{"formula": "diamond-cubic Ge", "case": "As-Bi pair (As_Ge–Bi_Ge), total spin moment of 1 μB in the +1 charge state and 0 μB in the 0 charge state", "xc": "HSE06", "remark": "one charge is never the lowest (negative U); it has rearranged away from the named sites; from an extrapolated curve; such values missed their lab check", "relaxation energy (charge +1, from the geometry of charge 0) [eV]": 0.59, "relaxation energy (charge 0, from the geometry of charge +1) [eV]": 0.68}